[GGA-PBEsol] Mg6SSe3Te2 (P3m1): hole effective mass (harmonic mean over directions) = 0.512 m_0
[PET-OMat-S (machine-learned potential)] Sn3STe2 (I4/mmm): V/N = 30.3 Å3/atom